First-principles data

[ωB97M-V//r2SCAN+rVV10] hydroxylated (0001) slab of hexagonal La2O3 bearing 10.0 OH per square nanometer of surface, reaction O-La(iPrCp)2* + H2O → O-La(iPrCp)(OH)* + iPrCpH (co-reactant's ligand exchange; following O-H* + La(iPrCp)3 → O-La(iPrCp)2* + iPrCpH; the grafted La is bonded to one O and two OH of the surface), in-plane supercell area 1.20 nm² (remark: not checked against measurements): adsorption energy before reaction (negative if bound) = -0.74 eV, energy of the separated products relative to the separated reactants = 1.01 eV, E(separated products, best site found) − E(separated reactants) = 0.34 eV, ΔE_rxn from the separated reactants to the adsorbed products, prior to desorption = -0.12 eV, energy cost of desorbing the gaseous product from the surface = 1.12 eV
[HSE06-D3(BJ)//r2SCAN+rVV10 with a ωB97M-V cluster correction] Ge(110) surface with its remaining dangling bonds terminated by H, reaction Si2Cl6(g) → Si2Cl5* + Cl* (dissociative adsorption) at two bonded surface atoms (bare Ge and bare Ge), in-plane supercell area 1.36 nm² (remark: not checked against measurements): adsorption energy before reaction (negative if bound) = -0.61 eV, reaction energy relative to the separated reactants = -1.67 eV
[r2SCAN+rVV10] clean (110)-oriented GaSb surface, reaction PH2C(CH3)3(g) → PHC(CH3)3* + H* (dissociative adsorption; PHC(CH3)3 goes to the Ga atom and H to the Sb atom) at two bonded surface atoms (bare Ga and bare Sb), in-plane supercell area 1.58 nm² (remark: not checked against measurements): adsorption energy before reaction (negative if bound) = -1.19 eV, reaction energy relative to the separated reactants = -0.28 eV
[r2SCAN+rVV10] monoclinic ZrO2(-111), hydroxylated with 2.3 nm⁻² terminal OH, 2.3 nm⁻² bridging OH and 2.3 nm⁻² H2O, reaction O-H* + InMe3 → O-InMe2* + CH4 (first ligand exchange), in-plane supercell area 1.33 nm² (remark: not checked against measurements; other bonds change too): adsorption energy before reaction (negative if bound) = -1.15 eV
[r2SCAN+rVV10] a-HfO2 (6.7 OH/nm²), reaction O-H* + InMe3 → O-InMe2* + CH4 (first ligand exchange), A_cell = 1.19 nm² (remark: not checked against measurements; one patch of a glass that a learned potential made): reactant adsorption energy (negative if bound) = -1.17 eV, reaction energy with reactants and products at infinite separation = -2.08 eV, reaction energy at the best site found, after byproduct desorption and relative to the separated reactants = -2.14 eV, energy of the adsorbed products relative to the separated reactants, prior to desorption = -2.28 eV, ΔE for desorption of the volatile product = 0.19 eV
[HSE06-D3(BJ)//r2SCAN+rVV10] β-Si3N4(0001) surface with 6.0 NH2/nm² and 6.0 NH/nm², reaction N-SiHCl2* + NH2 → N-SiCl2* + NH3 (hydrogen abstraction by a radical; following N-H* + SiHCl3 → N-SiHCl2* + HCl; the grafted Si is bonded to one NH of the surface), A_cell = 1.50 nm² (remark: not checked against measurements; no other adsorption site was searched): reactant adsorption energy (negative if bound) = -0.23 eV
[HSE06-D3(BJ)//r2SCAN+rVV10 with a CCSD(T) cluster correction] α-quartz SiO2(10-10) surface with 7.6 vicinal Si-OH groups per nm², etch step (*O)2SiF2 + HCl(g) → (*O)SiClF2 + *OH (HCl breaking the Si-O back bond; once the site has reacted with 1 HF), A_cell = 1.31 nm² (remark: not checked against measurements): reactant adsorption energy (negative if bound) = -0.36 eV, reaction energy from separated reactants to product = 0.45 eV
[HSE06-D3(BJ)//r2SCAN+rVV10] clean AlN(10-10) surface, etch step CF3I(g) → CF2 (on 1 Al) + F (on 1 Al) + I (on 1 Al), where the CF2 is held only through its F, with no bond from its C to the surface (CF3I breaking its C-I bond), A_cell = 0.93 nm² (remark: not checked against measurements): reactant adsorption energy (negative if bound) = -1.25 eV
[ωB97M-V//r2SCAN+rVV10] MgF2(110), ligand transfer F* + AlCl(CH3)2 → CH3* + AlFCl(CH3), which hands CH3 to a top Mg atom (originally bonded to 5 F), 1.58 nm² cell (remark: not checked against measurements): adsorption energy before reaction (negative if bound) = -1.92 eV, ΔE_rxn (separated reactants → adsorbed products, before desorption) = -0.69 eV, ΔEr between separated reactants and separated products, surface in its lowest-lying structure found = 1.54 eV
[rev-vdW-DF2//r2SCAN+rVV10] bare W(110), reaction AlCl3 → AlCl2* + Cl* (dissociative adsorption), 1.13 nm² cell (remark: not checked against measurements): adsorption energy before reaction (negative if bound) = -2.42 eV, reaction energy relative to the separated reactants = -2.62 eV, best-site reaction energy, separated reactants to product (best of the sites found) = -2.75 eV
[r2SCAN+rVV10] clean 2×1 surface of pseudomorphic Ge0.875Sn0.125(001) with the Ge in-plane lattice parameter (in-plane strain −1.9%), reaction SiH3CH3(g) → SiH2CH3* + H* (dissociative adsorption) at the two atoms of one dimer (bare Ge and bare Ge), in-plane supercell area 2.56 nm² (remark: not checked against measurements; one random arrangement of the alloy): adsorption energy before reaction (negative if bound) = -0.51 eV, reaction energy relative to the separated reactants = -1.44 eV
[RPBE//r2SCAN+rVV10] non-crystalline AlF3, ligand transfer F* + TiCl4 → Cl* + TiFCl3, which hands Cl to a top Al atom (originally bonded to 5 F), 1.39 nm² slab cell (remark: not checked against measurements; one site of one small amorphous model): adsorption energy before reaction (negative if bound) = 0.09 eV, ΔE (separated reactants → separated products) = 0.08 eV, ΔE_rxn (separated reactants → adsorbed products, before desorption) = 0.48 eV, desorption energy of the gaseous reaction product = -0.41 eV
[r2SCAN+rVV10] Al(111) surface, no adsorbates or surface termination groups, reaction CoCp2 → Co(C5H5)* + C5H5* (dissociative adsorption), in-plane supercell area 1.10 nm² (remark: not checked against measurements): adsorption energy before reaction (negative if bound) = -0.74 eV, reaction energy relative to the separated reactants = -1.28 eV, best-site reaction energy, separated reactants to product (best of the sites found) = -1.99 eV
[r2SCAN+rVV10] fluorinated α-Al2O3(0001), with 10.2 F per nm², ligand transfer F* + AlCl(CH3)2 → CH3* + AlFCl(CH3), which hands CH3 to a top Al atom (originally bonded to 2 O and 2 F; already with 2 CH3 in place of as many F), 1.37 nm² cell (remark: not checked against measurements; the starting surface has a lower form): adsorption energy before reaction (negative if bound) = -1.58 eV, ΔE_rxn (separated reactants → adsorbed products, before desorption) = 0.72 eV
[HSE06-D3(BJ)//r2SCAN+rVV10] bilayer-stepped 4H-SiC(0001), otherwise H-saturated, reaction CH3Cl(g) → CH3* + Cl* (dissociative adsorption) at two neighbouring atoms of a step's edge (bare C and bare C), in-plane supercell area 2.62 nm² (remark: not checked against measurements): adsorption energy before reaction (negative if bound) = -0.32 eV, reaction energy relative to the separated reactants = -2.99 eV
[HSE06-D3(BJ)//r2SCAN+rVV10 with a ωB97M-V cluster correction] Si(100)-(2×1), with one H on each dimer atom, reaction Si-H* + Ti(NMe2)4 → Si-NMe2* + TiH(NMe2)3 (ligand's swap with surface hydrogen), 1.18 nm² cell (remark: not checked against measurements): reactant adsorption energy (negative if bound) = -0.73 eV, reaction energy with reactants and products at infinite separation = 0.32 eV, energy of the adsorbed products relative to the separated reactants, prior to desorption = -0.40 eV, ΔE for desorption of the volatile product = 0.72 eV
[r2SCAN+rVV10] clean (110)-oriented InP surface, reaction CBr4(g) → CBr3* + Br* (dissociative adsorption; CBr3 goes to the P atom and Br to the In atom) at two bonded surface atoms (bare In and bare P), in-plane supercell area 1.47 nm² (remark: not checked against measurements): adsorption energy before reaction (negative if bound) = -0.74 eV, reaction energy relative to the separated reactants = -2.67 eV
[RPBE//r2SCAN+rVV10] LaF3(0001), ligand transfer F* + BCl3 → Cl* + BFCl2, which hands Cl to a top La atom (originally bonded to 9 F; already with 1 Cl in place of as many F), 1.33 nm² cell (remark: not checked against measurements): adsorption energy before reaction (negative if bound) = -0.05 eV
[rev-vdW-DF2//r2SCAN+rVV10] clean GaAs(001)-c(4×4)β, reaction In(CH3)3(g) → In(CH3)2* + CH3* (dissociative adsorption) at the two atoms of one dimer (bare As and bare As), the dimer is the middle one of its block, 1.28 nm² cell (remark: not checked against measurements): adsorption energy before reaction (negative if bound) = -0.52 eV, reaction energy relative to the separated reactants = -1.13 eV
[r2SCAN+rVV10] Ag(111) at zero adsorbate coverage, etch step CHF3(g) → CHF2 (on 1 Ag) + F (on 3 Ag) (CHF3 breaking its C-F bond), 1.15 nm² slab cell (remark: not checked against measurements): adsorption energy before reaction (negative if bound) = -0.23 eV, reaction energy from the separated reactants to the product = 0.66 eV
[HSE06-D3(BJ)//r2SCAN+rVV10] InF3(01-12), ligand transfer F* + AlCl(CH3)2 → CH3* + AlFCl(CH3), which hands CH3 to a top In atom (originally bonded to 6 F; already with 1 CH3 in place of as many F), 1.17 nm² cell (remark: not checked against measurements): adsorption energy before reaction (negative if bound) = -2.38 eV, ΔEr between separated reactants and separated products, surface in its lowest-lying structure found = -0.14 eV
[HSE06-D3(BJ)//r2SCAN+rVV10] clean GaN(000-1)-2×2 with Ga adatoms, reaction NH2N(CH3)2(g) → NH2* + N(CH3)2* (dissociative adsorption; NH2 goes to the N rest atom and N(CH3)2 to the Ga adatom) at an adatom and the nearest rest atom (bare Ga and bare N), 1.05 nm² cell (remark: not checked against measurements): adsorption energy before reaction (negative if bound) = -2.15 eV, reaction energy relative to the separated reactants = -2.80 eV
[HSE06-D3(BJ)//r2SCAN+rVV10] adsorbate-free GaP(110), reaction SbH3(g) → SbH2* + H* (dissociative adsorption; SbH2 goes to the Ga atom and H to the P atom) at two bonded surface atoms (bare Ga and bare P), A_cell = 1.25 nm² (remark: not checked against measurements): reactant adsorption energy (negative if bound) = -0.95 eV, reaction energy relative to the separated reactants = -1.36 eV
[rev-vdW-DF2//r2SCAN+rVV10] fivefold site of GaF3(01-12), ligand transfer F* + SiCl(CH3)3 → Cl* + SiF(CH3)3, which hands Cl to a top Ga atom (originally bonded to 5 F), 2.01 nm² slab cell (remark: not checked against measurements): adsorption energy before reaction (negative if bound) = -1.05 eV, ΔE_rxn (separated reactants → adsorbed products, before desorption) = -1.25 eV